| Formula | Space group | Case | Method | Remark | sum of the unrelaxed surface energies of the two cleavage faces (γ1 + γ2) [J/m²] | Rigid-block cohesive strength estimated at the separation of maximum traction in r2SCAN [GPa] |
|---|---|---|---|---|---|---|
| zinc metal | P6_3/mmc | cleavage fracture on (11-20) planes, cleaved between atomic layers spaced 1.30 Å apart | PBEsol on rescaled r2SCAN geometries | not checked against measurements | 2.63 | 15.9 |
| tantalum monophosphide | I4_1md | cleavage fracture on (100) planes, NbAs-type structure, a cut that shares one atomic plane's atoms between the two sides, with P outermost on one side and Ta and P on the other | RPBE on rescaled r2SCAN geometries | not checked against measurements | 5.50 | 38.6 |